Calculations on BaAu2SnS4 (C2221) (T = 600 K) with r2SCAN+rVV10 yield a κ_lat (a axis) of 1.0 W m-1 K-1, a κ_L along b of 0.45 W m-1 K-1 and a κ_lat (c axis) of 0.48 W m-1 K-1.